{"compound": "GaN (gallium nitride)", "system": "H interstitial defect neighboring a Mn dopant on a Ga site (H_{i}–Mn_{Ga})", "method": "HSE06", "binding energy for EF at the VBM (> 0 is attractive) [eV]": -0.49, "binding energy for EF at midgap (> 0 is attractive) [eV]": 1.10, "binding energy for EF at the CBM (> 0 is attractive) [eV]": 0.37, "binding energy for neutral pair from neutral constituents (> 0 is attractive) [eV]": 2.70}
{"compound": "alpha-quartz silica", "space_group": "P3221, No. 154", "system": "Zr dopant on a Si site neighboring a Ga dopant on a Si site (Zr_{Si}–Ga_{Si})", "method": "r2SCAN", "binding energy for (Ga_{Si}-Zr_{Si})^× from Ga_{Si}^× + Zr_{Si}^× (> 0 is attractive) [eV]": 0.05, "binding energy for (Ga_{Si}-Zr_{Si})′ from Ga_{Si}′ + Zr_{Si}^× (> 0 is attractive) [eV]": -0.11}
{"compound": "monoclinic InGaZnO4 (IGZO)", "space_group": "P2/m, No. 10", "system": "N dopant on an O site neighboring a Mg dopant on a Zn site (N_{O}–Mg_{Zn}), compositionally ordered alloy", "method": "HSE06", "remark": "Mg_Zn–N_O(+4) has rearranged away from the named sites; Mg_Zn–N_O(+4) may not be converged; N_O(+4) may not be converged", "binding energy for (Mg_{Zn}-N_{O})^•••• from Mg_{Zn}^× + N_{O}^•••• (> 0 is attractive) [eV]": -0.67}
{"compound": "monoclinic hafnium oxide", "space_group": "P21/c, No. 14", "system": "Si dopant on a Hf site neighboring a Nb dopant on a Hf site (Si_{Hf}–Nb_{Hf})", "method": "HSE06", "binding energy for (Nb_{Hf}-Si_{Hf})^•• from Nb_{Hf}^• + Si_{Hf}^• (> 0 is attractive) [eV]": 0.15, "binding energy for (Nb_{Hf}-Si_{Hf})^• from Nb_{Hf}^• + Si_{Hf}^× (> 0 is attractive) [eV]": 0.38, "binding energy for (Nb_{Hf}-Si_{Hf})^× from Nb_{Hf}^× + Si_{Hf}^× (> 0 is attractive) [eV]": 0.06, "binding energy for (Nb_{Hf}-Si_{Hf})′ from Nb_{Hf}′ + Si_{Hf}^× (> 0 is attractive) [eV]": 0.18, "binding energy for (Nb_{Hf}-Si_{Hf})′′ from Nb_{Hf}′ + Si_{Hf}′ (> 0 is attractive) [eV]": 0.00}